Simulation summary

Task: estimate the G0W0@r2SCAN result for Pt2AuZn (P4/mmm).
Answer: inelastic lifetime τ of 2 eV electrons in the G0W0 approximation 11.1 fs, electron IMFP at 2 eV (G0W0) 12.2 nm, electron IMFP at 5 eV (G0W0) 3.4 nm, inelastic lifetime τ of 2 eV holes in the G0W0 approximation 4.3 fs and G0W0 hole inelastic mean free path at 2 eV 1.5 nm

Q: What does G0W0@r2SCAN give for Sc3Pt2 (I4/mmm)?
A: The inelastic lifetime τ of 2 eV electrons in the G0W0 approximation is 5.0 fs, the electron IMFP at 2 eV (G0W0) is 1.1 nm, the electron IMFP at 5 eV (G0W0) is 0.4 nm, the inelastic lifetime τ of 2 eV holes in the G0W0 approximation is 3.8 fs and the G0W0 hole inelastic mean free path at 2 eV is 3.0 nm.

Q: What does G0W0@r2SCAN give for MnP-type PdSi (Pnma)?
A: The inelastic lifetime τ of 2 eV electrons in the G0W0 approximation is 9.6 fs, the electron IMFP at 2 eV (G0W0) is 7.1 nm, the electron IMFP at 5 eV (G0W0) is 1.8 nm, the inelastic lifetime τ of 2 eV holes in the G0W0 approximation is 14.8 fs and the G0W0 hole inelastic mean free path at 2 eV is 7.5 nm.

Task: estimate the G0W0@r2SCAN result for Ni4SnSb12 (Im-3).
Answer: inelastic lifetime τ of 2 eV electrons in the G0W0 approximation 8.2 fs, electron IMFP at 2 eV (G0W0) 4.6 nm, electron IMFP at 5 eV (G0W0) 1.2 nm, inelastic lifetime τ of 2 eV holes in the G0W0 approximation 8.7 fs and G0W0 hole inelastic mean free path at 2 eV 1.4 nm

Task: estimate the G0W0@r2SCAN result for Au4HgIn3 (Pmm2).
Answer: inelastic lifetime τ of 2 eV electrons in the G0W0 approximation 17.5 fs, electron IMFP at 2 eV (G0W0) 22.1 nm, electron IMFP at 5 eV (G0W0) 3.8 nm, inelastic lifetime τ of 2 eV holes in the G0W0 approximation 14.1 fs and G0W0 hole inelastic mean free path at 2 eV 14.4 nm

Q: What does G0W0@r2SCAN give for NaAg8Al4 (I4/mmm)?
A: The inelastic lifetime τ of 2 eV electrons in the G0W0 approximation is 13.6 fs, the electron IMFP at 2 eV (G0W0) is 9.6 nm, the electron IMFP at 5 eV (G0W0) is 3.0 nm, the inelastic lifetime τ of 2 eV holes in the G0W0 approximation is 8.7 fs and the G0W0 hole inelastic mean free path at 2 eV is 6.7 nm.

Q: What does G0W0@r2SCAN give for CaGe2 (P63mc)?
A: The inelastic lifetime τ of 2 eV electrons in the G0W0 approximation is 11.4 fs, the electron IMFP at 2 eV (G0W0) is 4.3 nm, the electron IMFP at 5 eV (G0W0) is 0.7 nm, the inelastic lifetime τ of 2 eV holes in the G0W0 approximation is 16.3 fs and the G0W0 hole inelastic mean free path at 2 eV is 7.5 nm.

Task: estimate the G0W0@r2SCAN result for HgSn2Bi2 (I4/mmm).
Answer: inelastic lifetime τ of 2 eV electrons in the G0W0 approximation 10.8 fs, electron IMFP at 2 eV (G0W0) 6.5 nm, electron IMFP at 5 eV (G0W0) 1.29 nm, inelastic lifetime τ of 2 eV holes in the G0W0 approximation 10.4 fs and G0W0 hole inelastic mean free path at 2 eV 5.7 nm

Q: What does G0W0@r2SCAN give for Sn4As3 (I-43d)?
A: The inelastic lifetime τ of 2 eV electrons in the G0W0 approximation is 11.1 fs, the electron IMFP at 2 eV (G0W0) is 5.6 nm, the electron IMFP at 5 eV (G0W0) is 1.05 nm, the inelastic lifetime τ of 2 eV holes in the G0W0 approximation is 7.9 fs and the G0W0 hole inelastic mean free path at 2 eV is 3.8 nm.

Task: estimate the G0W0@r2SCAN result for Rh2TiSn (I4/mmm).
Answer: inelastic lifetime τ of 2 eV electrons in the G0W0 approximation 3.6 fs, electron IMFP at 2 eV (G0W0) 1.6 nm, electron IMFP at 5 eV (G0W0) 1.2 nm, inelastic lifetime τ of 2 eV holes in the G0W0 approximation 10.5 fs and G0W0 hole inelastic mean free path at 2 eV 3.07 nm

Task: estimate the G0W0@r2SCAN result for Pd4GaSn (Pmn21) (start: r²SCAN).
Answer: inelastic lifetime τ of 2 eV electrons in the G0W0 approximation 14.0 fs, electron IMFP at 2 eV (G0W0) 10.1 nm, inelastic lifetime τ of 2 eV holes in the G0W0 approximation 10.4 fs, G0W0 hole inelastic mean free path at 2 eV 1.3 nm and electron IMFP at 5 eV (G0W0) 2.1 nm

Q: What does G0W0@r2SCAN give for La4P3S (Cmmm)?
A: The inelastic lifetime τ of 2 eV electrons in the G0W0 approximation is 12.2 fs, the electron IMFP at 2 eV (G0W0) is 1.7 nm, the electron IMFP at 5 eV (G0W0) is 0.7 nm, the inelastic lifetime τ of 2 eV holes in the G0W0 approximation is 12.3 fs and the G0W0 hole inelastic mean free path at 2 eV is 2.95 nm.

Task: estimate the G0W0@r2SCAN result for HfTa3C4 (Pm-3m).
Answer: inelastic lifetime τ of 2 eV electrons in the G0W0 approximation 10.2 fs, electron IMFP at 2 eV (G0W0) 7.6 nm, electron IMFP at 5 eV (G0W0) 1.4 nm, inelastic lifetime τ of 2 eV holes in the G0W0 approximation 14.7 fs and G0W0 hole inelastic mean free path at 2 eV 10.6 nm

Task: estimate the G0W0@r2SCAN result for Cr2B3 (Cmcm) (start: r²SCAN).
Answer: inelastic lifetime τ of 2 eV electrons in the G0W0 approximation 2.9 fs, electron IMFP at 2 eV (G0W0) 0.93 nm, inelastic lifetime τ of 2 eV holes in the G0W0 approximation 4.5 fs, G0W0 hole inelastic mean free path at 2 eV 1.6 nm and electron IMFP at 5 eV (G0W0) 0.5 nm

Q: What does G0W0@r2SCAN give for V2MoRu (Fm-3m)?
A: The inelastic lifetime τ of 2 eV electrons in the G0W0 approximation is 6.0 fs, the electron IMFP at 2 eV (G0W0) is 1.41 nm, the electron IMFP at 5 eV (G0W0) is 1.3 nm, the inelastic lifetime τ of 2 eV holes in the G0W0 approximation is 11.8 fs and the G0W0 hole inelastic mean free path at 2 eV is 4.8 nm.

Q: What does G0W0@r2SCAN give for YNb2Al4 (I4/mmm)?
A: The inelastic lifetime τ of 2 eV electrons in the G0W0 approximation is 7.1 fs, the electron IMFP at 2 eV (G0W0) is 4.0 nm, the electron IMFP at 5 eV (G0W0) is 0.9 nm, the inelastic lifetime τ of 2 eV holes in the G0W0 approximation is 4.0 fs and the G0W0 hole inelastic mean free path at 2 eV is 1.2 nm.